Calculated properties

We ran r²SCAN and r²SCAN+rVV10 on Pb3O2I2 [Pnma] and found that its static dielectric constant is 17.8.

When YPSe2S2 [#2] is calculated with r²SCAN and r²SCAN+rVV10, the static dielectric constant is 8.6.

When Ba2TeSe5 [#8] is calculated with r²SCAN and r²SCAN+rVV10, the static dielectric constant is 19.1.

When NaLiYb2F8 [#63] is calculated with r²SCAN and HSE06, the static dielectric constant is 11.9.

When nickel(II) tellurite (NiTeO3) [#62] is calculated with r²SCAN+U and HSE06, the static dielectric constant is 15.6.

We ran r²SCAN on Al8SiO14 [#26] and found that its static dielectric constant is 6.3.

We ran r²SCAN and HSE06 on NaNpO2(CO3) [#31] and found that its static dielectric constant is 6.7.

We ran r²SCAN on Y3AlS6 [Cmc21] and found that its static dielectric constant is 12.4.

We ran r²SCAN and r²SCAN+rVV10 on germanium(II) telluride (GeTe) [#62] and found that its static dielectric constant is 23.9.

We ran r²SCAN on La3MgAlS7 [#173] and found that its static dielectric constant is 16.9.

We ran r²SCAN on Rb2Sn(IO3)6 [#148] and found that its static dielectric constant is 11.2.

We ran r²SCAN on beta-sodium tetrahydridoborate [#137] and found that its static dielectric constant is 6.7.

We ran r²SCAN+U and HSE06 on V5W3O20 [#1] and found that its static dielectric constant is 15.1.

When AsP5 [#8] is calculated with r²SCAN and r²SCAN+rVV10, the static dielectric constant is 12.1.

When beta-K2SO4-type dibarium silicate is calculated with r²SCAN, the static dielectric constant is 16.0.

When Y3CuSnS7 [#173] is calculated with r²SCAN, the static dielectric constant is 15.4.

We ran r²SCAN on Sr2LuBiO6 [#14] and found that its static dielectric constant is 18.4.

We ran r²SCAN on CaHf2WO8 [#65] and found that its static dielectric constant is 40.3.

We ran r²SCAN on YAgOSe [#129] and found that its static dielectric constant is 26.4.

When ZrSe3 [P21/m] is calculated with r²SCAN and r²SCAN+rVV10, the static dielectric constant is 12.5.

We ran r²SCAN and r²SCAN+rVV10 on K2SiAs2 [#72] and found that its static dielectric constant is 9.3.

We ran r²SCAN and r²SCAN+rVV10 on barium tritelluride (BaTe3) [#113] and found that its static dielectric constant is 21.4.

When TiRuTe [F-43m] is calculated with r²SCAN, the static dielectric constant is 29.3.

When Ba3Mn2V4O14F2 [#12] is calculated with r²SCAN+U and HSE06, the static dielectric constant is 10.3.

When WMoS4 [#35] is calculated with r²SCAN and r²SCAN+rVV10, the static dielectric constant is 11.0.

We ran r²SCAN+U and HSE06 on calcium chromate(V) (Ca3Cr2O8) [#5] and found that its static dielectric constant is 22.3.

When SrMnSeO6 [#149] is calculated with r²SCAN+U and HSE06, the static dielectric constant is 10.6.

We ran r²SCAN and HSE06 on Mg2MnSc2S6 [C2/m] and found that its static dielectric constant is 18.0.

When NaSr3SbO6 [#167] is calculated with r²SCAN, the static dielectric constant is 11.9.

When CaP2S6 [#15] is calculated with r²SCAN, the static dielectric constant is 9.5.

We ran r²SCAN on In3GaO6 [Cmc21] and found that its static dielectric constant is 14.2.

When FeSO3 [R-3] is calculated with r²SCAN+U and HSE06, the static dielectric constant is 8.5.